Computed values

formula & space group & method & E − E(P63mc, form 1) [meV per atom] \\
\hline
21R-silicon carbide & #160 & PBEsol & -0.16 \\